DFT results

With HSE06 + spin-orbit coupling, we obtain for free carriers (electrons) in cubic perovskite CsSrCl<sub>3</sub> a Seebeck coefficient α for a doping density of 1e+18/cm³ at 300 K of -380 μV/K, a Seebeck coefficient α for a doping density of 1e+19/cm³ at 300 K of -192 μV/K and a Seebeck coefficient α for a doping density of 1e+20/cm³ at 300 K of -58 μV/K.

With r2SCAN + spin-orbit coupling, we obtain for holes in InO(OH) (space group Pmn21) a Seebeck coefficient α for a doping density of 1e+18/cm³ at 300 K of 696 μV/K, a Seebeck coefficient α for a doping density of 1e+19/cm³ at 300 K of 499 μV/K, a Seebeck coefficient α for a doping density of 1e+20/cm³ at 300 K of 308 μV/K and a Seebeck coefficient α for a doping density of 1e+21/cm³ at 300 K of 160 μV/K.

Calculations on holes in monoclinic Ba<sub>2</sub>CaUO<sub>6</sub> (space group No. 14) with HSE06 + spin-orbit coupling yield a Seebeck coefficient α for a doping density of 1e+18/cm³ at 300 K of 752 μV/K, a Seebeck coefficient α for a doping density of 1e+19/cm³ at 300 K of 554 μV/K, a Seebeck coefficient α for a doping density of 1e+20/cm³ at 300 K of 355 μV/K and a Seebeck coefficient α for a doping density of 1e+21/cm³ at 300 K of 154 μV/K.

Calculations on free carriers (electrons) in kesterite-type Cu<sub>2</sub>ZnSnSe<sub>4</sub> with r2SCAN + spin-orbit coupling (remark: The undoped crystal's own electrons and holes change the coefficient by 10 μV/K or more up to 10¹⁸ per cm³ at 300 K, up to 10¹⁹ at 600 K and up to 10¹⁹ at 900 K, and the second set's often at heavier doping and lower temperature too. Those values hang on the gap, and on giving electrons and holes the same relaxation time. r2SCAN usually makes a gap too narrow. HSE06 gives these bands a gap of 0.75 eV) yield a Seebeck coefficient α for a doping density of 1e+18/cm³ at 300 K of -97 μV/K, a Seebeck coefficient α for a doping density of 1e+19/cm³ at 300 K of -56 μV/K and a Seebeck coefficient α for a doping density of 1e+20/cm³ at 300 K of -60 μV/K.

With HSE06 + spin-orbit coupling, we obtain for free carriers (electrons) in rhombohedral Sn<sub>3</sub>S<sub>4</sub> (space group No. 166) a Seebeck coefficient α for a doping density of 1e+18/cm³ at 300 K of 10 μV/K, a Seebeck coefficient α for a doping density of 1e+19/cm³ at 300 K of 10 μV/K, a Seebeck coefficient α for a doping density of 1e+20/cm³ at 300 K of 8 μV/K and a Seebeck coefficient α for a doping density of 1e+21/cm³ at 300 K of -9 μV/K.

Calculations on holes in Sr2CrO5 (space group C2/m) with HSE06 + spin-orbit coupling yield a Seebeck coefficient α for a doping density of 1e+18/cm³ at 300 K of 701 μV/K, a Seebeck coefficient α for a doping density of 1e+19/cm³ at 300 K of 503 μV/K, a Seebeck coefficient α for a doping density of 1e+20/cm³ at 300 K of 305 μV/K and a Seebeck coefficient α for a doping density of 1e+21/cm³ at 300 K of 109 μV/K.

Calculations on free carriers (electrons) in tetragonal Ag<sub>2</sub>ZnO<sub>4</sub> (space group No. 88) with HSE06 + spin-orbit coupling yield a Seebeck coefficient α for a doping density of 1e+18/cm³ at 300 K of -787 μV/K, a Seebeck coefficient α for a doping density of 1e+19/cm³ at 300 K of -588 μV/K, a Seebeck coefficient α for a doping density of 1e+20/cm³ at 300 K of -389 μV/K and a Seebeck coefficient α for a doping density of 1e+21/cm³ at 300 K of -183 μV/K.

With r2SCAN + spin-orbit coupling, we obtain for free carriers (electrons) in monoclinic TlPO<sub>3</sub> (space group No. 14) a Seebeck coefficient α for a doping density of 1e+18/cm³ at 300 K of -498 μV/K, a Seebeck coefficient α for a doping density of 1e+19/cm³ at 300 K of -302 μV/K, a Seebeck coefficient α for a doping density of 1e+20/cm³ at 300 K of -126 μV/K and a Seebeck coefficient α for a doping density of 1e+21/cm³ at 300 K of -20 μV/K.

With r2SCAN + spin-orbit coupling, we obtain for free carriers (electrons) in WC-type TaN (remark: The undoped crystal's own electrons and holes change the coefficient by 10 μV/K or more up to 10²⁰ per cm³ at 300 K, up to 10²⁰ at 600 K and up to 10²¹ at 900 K, and the second set's often at heavier doping and lower temperature too. Those values, of which some even have their sign reversed, hang on the overlap, and on giving electrons and holes the same relaxation time. r2SCAN can close a real gap. HSE06 gives these bands no gap) a Seebeck coefficient α for a doping density of 1e+18/cm³ at 300 K of 15 μV/K, a Seebeck coefficient α for a doping density of 1e+19/cm³ at 300 K of 8 μV/K, a Seebeck coefficient α for a doping density of 1e+20/cm³ at 300 K of -47 μV/K and a Seebeck coefficient α for a doping density of 1e+21/cm³ at 300 K of -37 μV/K.

Calculations on holes in monoclinic BaTi<sub>2</sub>O<sub>5</sub> (space group No. 5) with r2SCAN + spin-orbit coupling yield a Seebeck coefficient α for a doping density of 1e+18/cm³ at 300 K of 659 μV/K, a Seebeck coefficient α for a doping density of 1e+19/cm³ at 300 K of 460 μV/K, a Seebeck coefficient α for a doping density of 1e+20/cm³ at 300 K of 262 μV/K and a Seebeck coefficient α for a doping density of 1e+21/cm³ at 300 K of 72 μV/K.

With r2SCAN + spin-orbit coupling, we obtain for free carriers (electrons) in orthorhombic Bi<sub>2</sub>OSe<sub>2</sub> (space group No. 36) (remark: The undoped crystal's own electrons and holes change the coefficient by 10 μV/K or more up to 10¹⁸ per cm³ at 900 K, and the second set's often at heavier doping and lower temperature too. Those values hang on the gap, and on giving electrons and holes the same relaxation time. r2SCAN usually makes a gap too narrow. HSE06 gives these bands a gap of 0.79 eV) a Seebeck coefficient α for a doping density of 1e+18/cm³ at 300 K of -313 μV/K, a Seebeck coefficient α for a doping density of 1e+19/cm³ at 300 K of -138 μV/K and a Seebeck coefficient α for a doping density of 1e+20/cm³ at 300 K of -42 μV/K.

With r2SCAN + spin-orbit coupling, we obtain for holes in monoclinic SrZr(AsO<sub>4</sub>)<sub>2</sub> (space group No. 12) a Seebeck coefficient α for a doping density of 1e+18/cm³ at 300 K of 752 μV/K, a Seebeck coefficient α for a doping density of 1e+19/cm³ at 300 K of 553 μV/K, a Seebeck coefficient α for a doping density of 1e+20/cm³ at 300 K of 356 μV/K and a Seebeck coefficient α for a doping density of 1e+21/cm³ at 300 K of 159 μV/K.

Calculations on holes in Ta2NbO7F (space group Cmmm) with HSE06 + spin-orbit coupling yield a Seebeck coefficient α for a doping density of 1e+18/cm³ at 300 K of 666 μV/K, a Seebeck coefficient α for a doping density of 1e+19/cm³ at 300 K of 468 μV/K, a Seebeck coefficient α for a doping density of 1e+20/cm³ at 300 K of 278 μV/K and a Seebeck coefficient α for a doping density of 1e+21/cm³ at 300 K of 107 μV/K.

With r2SCAN + spin-orbit coupling, we obtain for electrons in SnGeO4 (space group I41md) a Seebeck coefficient α for a doping density of 1e+18/cm³ at 300 K of -308 μV/K, a Seebeck coefficient α for a doping density of 1e+19/cm³ at 300 K of -132 μV/K and a Seebeck coefficient α for a doping density of 1e+20/cm³ at 300 K of -35 μV/K.

Calculations on free carriers (electrons) in monoclinic AgHg<sub>2</sub>InS<sub>4</sub> (space group No. 8) with HSE06 + spin-orbit coupling yield a Seebeck coefficient α for a doping density of 1e+18/cm³ at 300 K of -217 μV/K, a Seebeck coefficient α for a doping density of 1e+19/cm³ at 300 K of -72 μV/K and a Seebeck coefficient α for a doping density of 1e+20/cm³ at 300 K of -22 μV/K.

With HSE06 + spin-orbit coupling, we obtain for holes in La6UO12 (space group R-3) (remark: The holes are so heavy that they may hop rather than move in bands, which the calculation assumes) a Seebeck coefficient α for a doping density of 1e+18/cm³ at 300 K of 813 μV/K, a Seebeck coefficient α for a doping density of 1e+19/cm³ at 300 K of 615 μV/K, a Seebeck coefficient α for a doping density of 1e+20/cm³ at 300 K of 416 μV/K and a Seebeck coefficient α for a doping density of 1e+21/cm³ at 300 K of 217 μV/K.

Calculations on holes in monoclinic TaAs<sub>2</sub> (space group No. 12) with HSE06 + spin-orbit coupling yield a Seebeck coefficient α for a doping density of 1e+18/cm³ at 300 K of -12 μV/K, a Seebeck coefficient α for a doping density of 1e+19/cm³ at 300 K of 2 μV/K, a Seebeck coefficient α for a doping density of 1e+20/cm³ at 300 K of 83 μV/K and a Seebeck coefficient α for a doping density of 1e+21/cm³ at 300 K of 30 μV/K.

Calculations on electrons in Mg3ZnTe4 (space group P-43m) with r2SCAN + spin-orbit coupling yield a Seebeck coefficient α for a doping density of 1e+18/cm³ at 300 K of -361 μV/K, a Seebeck coefficient α for a doping density of 1e+19/cm³ at 300 K of -176 μV/K and a Seebeck coefficient α for a doping density of 1e+20/cm³ at 300 K of -53 μV/K.

With r2SCAN + spin-orbit coupling, we obtain for electrons in Sr2AuN (space group Cmcm) (remark: The undoped crystal's own electrons and holes change the coefficient by 10 μV/K or more up to 10²⁰ per cm³ at 300 K, up to 10²⁰ at 600 K and up to 10²⁰ at 900 K, and the second set's often at heavier doping and lower temperature too. Those values hang on the gap, and on giving electrons and holes the same relaxation time. r2SCAN can close a real gap. HSE06 gives these bands a gap of 0.05 eV) a Seebeck coefficient α for a doping density of 1e+18/cm³ at 300 K of -42 μV/K, a Seebeck coefficient α for a doping density of 1e+19/cm³ at 300 K of -68 μV/K, a Seebeck coefficient α for a doping density of 1e+20/cm³ at 300 K of -130 μV/K and a Seebeck coefficient α for a doping density of 1e+21/cm³ at 300 K of -10 μV/K.

Calculations on holes in monoclinic Mg<sub>3</sub>Se<sub>2</sub>S (space group No. 9) with HSE06 + spin-orbit coupling yield a Seebeck coefficient α for a doping density of 1e+18/cm³ at 300 K of 611 μV/K, a Seebeck coefficient α for a doping density of 1e+19/cm³ at 300 K of 415 μV/K, a Seebeck coefficient α for a doping density of 1e+20/cm³ at 300 K of 235 μV/K and a Seebeck coefficient α for a doping density of 1e+21/cm³ at 300 K of 93 μV/K.

Calculations on holes in orthorhombic BaCa<sub>2</sub>(CO<sub>3</sub>)<sub>2</sub>F<sub>2</sub> (space group No. 63) with r2SCAN + spin-orbit coupling yield a Seebeck coefficient α for a doping density of 1e+18/cm³ at 300 K of 720 μV/K, a Seebeck coefficient α for a doping density of 1e+19/cm³ at 300 K of 522 μV/K, a Seebeck coefficient α for a doping density of 1e+20/cm³ at 300 K of 326 μV/K and a Seebeck coefficient α for a doping density of 1e+21/cm³ at 300 K of 142 μV/K.

Calculations on holes in spinel CdIn<sub>2</sub>S<sub>4</sub> with HSE06 + spin-orbit coupling yield a Seebeck coefficient α for a doping density of 1e+18/cm³ at 300 K of 728 μV/K, a Seebeck coefficient α for a doping density of 1e+19/cm³ at 300 K of 530 μV/K, a Seebeck coefficient α for a doping density of 1e+20/cm³ at 300 K of 332 μV/K and a Seebeck coefficient α for a doping density of 1e+21/cm³ at 300 K of 138 μV/K.

With HSE06 + spin-orbit coupling, we obtain for holes in hexagonal SrPt<sub>3</sub>Al<sub>2</sub> (space group No. 191) a Seebeck coefficient α for a doping density of 1e+18/cm³ at 300 K of 2 μV/K, a Seebeck coefficient α for a doping density of 1e+19/cm³ at 300 K of 2 μV/K, a Seebeck coefficient α for a doping density of 1e+20/cm³ at 300 K of 2 μV/K and a Seebeck coefficient α for a doping density of 1e+21/cm³ at 300 K of 4 μV/K.

With HSE06 + spin-orbit coupling, we obtain for free carriers (electrons) in hexagonal CaCuAs (space group No. 194) a Seebeck coefficient α for a doping density of 1e+18/cm³ at 300 K of -616 μV/K, a Seebeck coefficient α for a doping density of 1e+19/cm³ at 300 K of -418 μV/K, a Seebeck coefficient α for a doping density of 1e+20/cm³ at 300 K of -226 μV/K and a Seebeck coefficient α for a doping density of 1e+21/cm³ at 300 K of -81 μV/K.